Calculated properties

A neutral Bi vacancy defect (site 2 of 2) in La₆Bi₃SbTe₂ (C2/m) (36-site supercell, all Δμ = 0 relative to the elemental phases) was studied in r²SCAN, where its defect formation energy equals 3.70 eV.
A neutral Ag vacancy defect in Nb₃Mo₃AgAl (R3) (32-site supercell, all Δμ = 0 relative to the elemental phases) was studied in SevenNet-0 (machine-learned potential), where its defect formation energy equals 1.10 eV.
A neutral native Bi interstitial in CsLiTlBi (R3m) (32-site supercell, all Δμ = 0 relative to the elemental phases) was studied in SG4 (remark: doubtful: it includes the strain energy of another functional's geometry), where its defect formation energy equals 0.71 eV.
Within r²SCAN+rVV10, a neutral Ni vacancy (site 4 of 4) in La3YNi8 (Cm) (36-atom cell, from the pure elements) is found to have a defect formation energy of 1.65 eV.
A neutral Te vacancy defect (site 1 of 4) in CdZn₃Te₄ (R3m) (32-site supercell, all Δμ = 0 relative to the elemental phases) was studied in AM05 (remark: doubtful: it includes the strain energy of another functional's geometry), where its defect formation energy equals 2.86 eV.
A neutral O interstitial in MgHgSe2 (Pmn21) (32-atom cell, from the pure elements) was studied in r²SCAN, where its defect formation energy equals -0.80 eV.
A neutral La vacancy defect (20-fold site) in LaPtNi₂ (C2/m) (36-site supercell, all Δμ = 0 relative to the elemental phases) was studied in GGA-PBEsol (remark: doubtful: it relaxed to a cell whose proportions differ from the given one's by over 8%), where its defect formation energy equals 2.97 eV.
Within r²SCAN+D3(BJ), a neutral B interstitial in In₃Sn (P4/mmm) (32-atom simulation cell, In-rich chemical potentials) (remark: doubtful) is found to have a defect formation energy of 2.08 eV.
Neutral S on the Se site (3-fold site) in a sheet of Sb₆S₄Se₂Te₃ (30-site supercell, all Δμ = 0 relative to the elemental phases) was studied in r²SCAN (remark: doubtful: it includes the strain energy of another functional's geometry), where its defect formation energy equals 0.04 eV.
Within SevenNet-l3i5 (machine-learned potential), a neutral C interstitial in Mg₃Ni₂Ga (Fd3̄m) (24-site supercell, all Δμ = 0 relative to the elemental phases) is found to have a defect formation energy of 1.89 eV.
Within GGA-PBEsol, a neutral Zr vacancy defect (site 1 of 3) in Hf₂Zr₅C₇ (R3̄m) (42-site supercell, all Δμ = 0 relative to the elemental phases) is found to have a defect formation energy of 9.75 eV.
A neutral Li interstitial in Sn₄GeTe₅ (C2/m) (30-site supercell, all Δμ = 0 relative to the elemental phases) was studied in GGA-PBEsol, where its defect formation energy equals -0.27 eV.